{"compound": "B4 zinc oxide", "system": "Se-for-O substitution (SeO), charge +1, spin 1/2, about C1 symmetry, nucleus: Zn with 3 O at 1.93 to 1.95 Å and 1 Se at 2.39 Å, 2.39 Å from the atom with the most spin", "method": "DD-PBE0 on HSE06 geometries", "remark": "the isotropic part lacks core polarization", "isotropic ⁶⁷Zn hyperfine coupling a [MHz]": -14.8, "axial ⁶⁷Zn hyperfine coupling b (A∥ = a + 2b) [MHz]": 2.69}
{"compound": "IGZO (InGaZnO₄)", "space_group": "P2/m", "system": "interstitial F complexed with a F-for-O substitution (Fᵢ–F_O), Ga and Zn ordered in rows, charge +2, spin 1, on the O site with 2 Ga and 2 Zn at a mean 1.99 Å, about C1 symmetry, nucleus: Zn with 5 O at 1.96 to 2.13 Å, 5.05 Å from the atom with the most spin", "method": "DD-PBE0 on HSE06 geometries", "remark": "the defect's images may have set the spin's place; the isotropic part lacks core polarization", "isotropic ⁶⁷Zn hyperfine coupling a [MHz]": -13.8, "axial ⁶⁷Zn hyperfine coupling b (A∥ = a + 2b) [MHz]": 0.69}